Computed values

Compound & Symmetry & System & Method & Remark & Result \\
\hline
4H-SiC & P63mc & As on Si's site next to interstitial F, in its lowest form at each charge & HSE06 & the pair may not be bound; not checked against measurements & hydrostatic strain-induced shift in formation energy for charge state q = +2 at ΔV/V = -1.5%, with E$_F$ at the valence band maximum 264 meV; hydrostatic strain-induced shift in formation energy for charge state q = +2 at ΔV/V = +1.5%, with E$_F$ at the valence band maximum -256 meV; E$_{form}$(ε$_{biax}$ = -2%) − E$_{form}$(ε$_{biax}$ = 0), (001) plane, q = +2, E$_F$ = E$_V$ 400 meV; E$_{form}$(ε$_{biax}$ = +2%) − E$_{form}$(ε$_{biax}$ = 0), (001) plane, q = +2, E$_F$ = E$_V$ -42 meV; strain-induced shift in formation energy for the lowest-energy defect orientation, uniaxial stress along [100], -1% strain, q = +2, E$_F$ = E$_{VBM}$ 180 meV; strain-induced shift in formation energy for the lowest-energy defect orientation, uniaxial stress along [100], +1% strain, q = +2, E$_F$ = E$_{VBM}$ 25 meV \\
hafnon (hafnium orthosilicate) & - & Ge$_\text{Hf}$, in its lowest form at each charge & HSE06 & not checked against measurements & hydrostatic strain-induced shift in formation energy for charge state q = -2 at ΔV/V = -1.5%, with E$_F$ at the valence band maximum 249 meV; hydrostatic strain-induced shift in formation energy for charge state q = -2 at ΔV/V = +1.5%, with E$_F$ at the valence band maximum -259 meV; E$_{form}$(ε$_{biax}$ = -2%) − E$_{form}$(ε$_{biax}$ = 0), (001) plane, q = -2, E$_F$ = E$_V$ 388 meV; E$_{form}$(ε$_{biax}$ = +2%) − E$_{form}$(ε$_{biax}$ = 0), (001) plane, q = -2, E$_F$ = E$_V$ -436 meV; strain-induced shift in formation energy for the lowest-energy defect orientation, uniaxial stress along [100], -1% strain, q = -2, E$_F$ = E$_{VBM}$ 92 meV; strain-induced shift in formation energy for the lowest-energy defect orientation, uniaxial stress along [100], +1% strain, q = -2, E$_F$ = E$_{VBM}$ -103 meV \\
ferroelectric orthorhombic hafnium dioxide & - & N$_\text{O}$, in its lowest form at each charge & HSE06 & not checked against measurements & hydrostatic strain-induced shift in formation energy for charge state q = +1 at ΔV/V = -1.5%, with E$_F$ at the valence band maximum 96 meV; hydrostatic strain-induced shift in formation energy for charge state q = +1 at ΔV/V = +1.5%, with E$_F$ at the valence band maximum -100 meV; E$_{form}$(ε$_{biax}$ = -2%) − E$_{form}$(ε$_{biax}$ = 0), (001) plane, q = +1, E$_F$ = E$_V$ 108 meV; E$_{form}$(ε$_{biax}$ = +2%) − E$_{form}$(ε$_{biax}$ = 0), (001) plane, q = +1, E$_F$ = E$_V$ -111 meV; change in defect formation energy at -1% strain under uniaxial stress along [100], charge state +1, Fermi level at the VBM -23 meV; change in defect formation energy at +1% strain under uniaxial stress along [100], charge state +1, Fermi level at the VBM 18 meV \\
beta-Si3N4 & P63/m & Re on Si's site, in its lowest form at each charge & HSE06 & the supercell may bias an open shell's anisotropy; not checked against measurements & ΔE$_f$ (q = 0) at a hydrostatic volume change ΔV/V$_0$ = -1.5% 185 meV; ΔE$_f$ (q = 0) at a hydrostatic volume change ΔV/V$_0$ = +1.5% -184 meV; E$_{form}$(ε$_{biax}$ = -2%) − E$_{form}$(ε$_{biax}$ = 0), (001) plane, q = 0 227 meV; E$_{form}$(ε$_{biax}$ = +2%) − E$_{form}$(ε$_{biax}$ = 0), (001) plane, q = 0 -265 meV; change in defect formation energy at -1% strain under uniaxial stress along [100] for charge state 0, most favorable orientation -29 meV; change in defect formation energy at +1% strain under uniaxial stress along [100] for charge state 0, most favorable orientation -101 meV \\
β-Ga2O3 & C2/m & interstitial H next to interstitial H, in its lowest form at each charge & HSE06 & the pair may not be bound; not checked against measurements & hydrostatic strain-induced shift in formation energy for charge state q = +2 at ΔV/V = -1.5%, with E$_F$ at the valence band maximum 104 meV; hydrostatic strain-induced shift in formation energy for charge state q = +2 at ΔV/V = +1.5%, with E$_F$ at the valence band maximum -108 meV; E$_{form}$(ε$_{biax}$ = -2%) − E$_{form}$(ε$_{biax}$ = 0), (001) plane, q = +2, E$_F$ = E$_V$ 133 meV; E$_{form}$(ε$_{biax}$ = +2%) − E$_{form}$(ε$_{biax}$ = 0), (001) plane, q = +2, E$_F$ = E$_V$ 2 meV; change in defect formation energy at -1% strain under uniaxial stress along [100], charge state +2, Fermi level at the VBM 35 meV; change in defect formation energy at +1% strain under uniaxial stress along [100], charge state +2, Fermi level at the VBM -36 meV \\
alpha-quartz SiO2 & P3221 & B on Si's site next to C on Si's site, in its lowest form at each charge & HSE06 & the pair may not be bound; not checked against measurements & hydrostatic strain-induced shift in formation energy for charge state q = -1 at ΔV/V = -1.5%, with E$_F$ at the valence band maximum -158 meV; hydrostatic strain-induced shift in formation energy for charge state q = -1 at ΔV/V = +1.5%, with E$_F$ at the valence band maximum 158 meV; E$_{form}$(ε$_{biax}$ = -2%) − E$_{form}$(ε$_{biax}$ = 0), (001) plane, q = -1, E$_F$ = E$_V$ -350 meV; E$_{form}$(ε$_{biax}$ = +2%) − E$_{form}$(ε$_{biax}$ = 0), (001) plane, q = -1, E$_F$ = E$_V$ 355 meV; strain-induced shift in formation energy for the lowest-energy defect orientation, uniaxial stress along [100], -1% strain, q = -1, E$_F$ = E$_{VBM}$ -112 meV; strain-induced shift in formation energy for the lowest-energy defect orientation, uniaxial stress along [100], +1% strain, q = -1, E$_F$ = E$_{VBM}$ 53 meV \\
IGZO & P2/m, no. 10 & (Sn$_\text{Ga}$–N$_\text{O}$) defect complex, with its cations ordered, in its lowest form at each charge & HSE06 & the supercell may bias an open shell's anisotropy; not checked against measurements & hydrostatic strain-induced shift in formation energy for charge state q = +1 at ΔV/V = -1.5%, with E$_F$ at the valence band maximum 193 meV; hydrostatic strain-induced shift in formation energy for charge state q = +1 at ΔV/V = +1.5%, with E$_F$ at the valence band maximum -187 meV; E$_{form}$(ε$_{biax}$ = -2%) − E$_{form}$(ε$_{biax}$ = 0), (001) plane, q = +1, E$_F$ = E$_V$ -2 meV; E$_{form}$(ε$_{biax}$ = +2%) − E$_{form}$(ε$_{biax}$ = 0), (001) plane, q = +1, E$_F$ = E$_V$ 56 meV; change in defect formation energy at -1% strain under uniaxial stress along [100], charge state +1, Fermi level at the VBM 1 meV; change in defect formation energy at +1% strain under uniaxial stress along [100], charge state +1, Fermi level at the VBM 0 meV \\
periclase (magnesia) & - & Ga$_\text{Mg}$, in its lowest form at each charge & HSE06 & not checked against measurements & hydrostatic strain-induced shift in formation energy for charge state q = +1 at ΔV/V = -1.5%, with E$_F$ at the valence band maximum -8 meV; hydrostatic strain-induced shift in formation energy for charge state q = +1 at ΔV/V = +1.5%, with E$_F$ at the valence band maximum 9 meV; E$_{form}$(ε$_{biax}$ = -2%) − E$_{form}$(ε$_{biax}$ = 0), (001) plane, q = +1, E$_F$ = E$_V$ 32 meV; E$_{form}$(ε$_{biax}$ = +2%) − E$_{form}$(ε$_{biax}$ = 0), (001) plane, q = +1, E$_F$ = E$_V$ 41 meV; change in defect formation energy at -1% strain under uniaxial stress along [110], charge state +1, Fermi level at the VBM 29 meV; change in defect formation energy at +1% strain under uniaxial stress along [110], charge state +1, Fermi level at the VBM 49 meV \\